Calculated properties

Calculations on Mn3LaGe2 in P6_3/mmc, no. 194 with r2SCAN meta-GGA (remark: doubtful) yield a formation enthalpy of -0.41 eV/atom.
Calculations on Zn4Ca3 in Immm, no. 71 with r2SCAN meta-GGA yield a formation enthalpy of -0.26 eV/atom.